Calculated properties

According to r2SCAN+D3(BJ), C18H10Cl2P2 (P21/c) has a formation energy per atom of -0.02 eV/atom.

At the EAM (force field) level, orthorhombic Ti2W5 (#69) shows a bulk elastic modulus of 223 GPa.

At the PBEsol level, orthorhombic Cu2CdSnSeTe3 (#40) shows an atomic volume of 28.1 Å3/atom.

At the PBEsol level, rhombohedral Rh4PdSi2 (#166) shows an atomic volume of 13.9 Å3/atom.

According to PBEsol, orthorhombic MgAg2TeSe4 (#74) (ordering with Imma symmetry, 46% of pairs unlike) has a density of electronic states g(E) within roughly 0.4 eV on either side of the Fermi level of 0.344 states/eV per atom.

According to r2SCAN, monoclinic ordered Cs2Cd0.5Zn0.5Ge (#12) ((001) plane strained biaxially by -3%) has an atomic volume of 39.0 Å3/atom.

According to r2SCANh, C5H10N2Te2 (C2/c) (at 4 GPa) has a calculated band gap E_g of 1.82 eV.

According to PET-OMat-S (machine-learned potential), rhombohedral BeCd4S5 (#160) has an isotropic shear modulus μ (Hill approximation) of 14.06 GPa, a VRH Young's modulus of 38.97 GPa, a c11 of 69.09 GPa, a c12 of 51.51 GPa, a c13 of 41.37 GPa and a c33 of 112.8 GPa.

According to HSE06, tetragonal NbIr2Co (#123) has a bulk elastic modulus of 319 GPa.

According to BEEF-vdW, tetragonal Sb2AlP2As (#139) has an isotropic shear modulus μ (Hill approximation) of 47.61 GPa, a VRH Young's modulus of 117.2 GPa, a c11 of 141.9 GPa, a c12 of 65.44 GPa, a c13 of 13.17 GPa and a c33 of 185.4 GPa.

At the rev-vdW-DF2 level, monoclinic TaTiVSnS8 (#10) shows a density of electronic states g(E) within roughly 0.4 eV on either side of the Fermi level of 0.388 states/eV per atom, a spin polarisation near the Fermi level of 39.17 % and a highest spin moment of any atom of 1.338 Bohr magnetons.

According to PBEsol+DMFT, tetragonal Hf2Ir2CoNiAl2 (#115) (-2% uniaxial deformation along [100]) has a largest paramagnetic-state d-shell local moment at long times of 0.700 Bohr magnetons, a largest unscreened (instantaneous) d-shell local moment of 1.509 Bohr magnetons and a quasiparticle mass enhancement 1/Z of 1.774.

According to PBEsol, tetragonal CaMoO3 (#140) has a mass per unit volume of 5.215 g/cm3, a mean nearest-neighbour distance of 2.073 Å, a unit-cell parameter a of 5.453 Å, a length of lattice vector c of 7.882 Å and a ⟨d⟩ from the Ca site to its 12 NNs of 2.759 Å. Measurements on CaMoO3 (perovskite type, Pnma) find a density of 5.171 g/cm³ (X-ray cell volume).

At the HSE06 level, RuPtPdCu (F-43m) shows a magnetization M of 0.86 μB/atom.

According to r2SCAN, rhombohedral K3RbCdP2 (#160) has a unit-cell parameter a of 5.727 Å, a length of lattice vector c of 27.59 Å, a mass per unit volume of 2.397 g/cm3 and a mean nearest-neighbour distance of 2.952 Å.

At the r2SCAN level, monoclinic K3Ag2AuAs2 (#12) ((001) plane strained biaxially by -1.2%) shows a longest center-to-vertex distance in the As coordination polyhedron of 2.562 Å and a (001) out-of-plane strain of 0.897 %.